Calculated properties

rev-vdW-DF2//r²SCAN+rVV10 run on bare Rh(111), reaction TiCl3* → TiCl2* + Cl* (further dissociation; following TiCl4 → TiCl3* + Cl*; the grafted Ti is bonded to three Rh of the surface), 0.99 nm² cell (remark: not checked against measurements; its electronic state is in doubt; r2SCAN+rVV10's magnetism here may be an artefact) finished: reaction energy, E(products) − E(reactants) = 0.14 eV, ΔE_r (product at best site found) = -0.08 eV
r²SCAN + SOC + a Boltzmann size-effect model run on SrPd5 (P6/mmm), orientation-averaged, single crystal, diffuse surface scattering (p = 0) (remark: not checked against measurements; its bulk resistivity comes from a calculation that missed its lab check) finished: resistivity of a 5 nm wide square wire at 295 K = 45.6 micro-ohm cm, resistivity of a 10 nm wide square wire at 295 K = 33.6 micro-ohm cm, resistivity of a 20 nm wide square wire at 295 K = 27.5 micro-ohm cm, resistivity of a 50 nm wide square wire at 295 K = 24.0 micro-ohm cm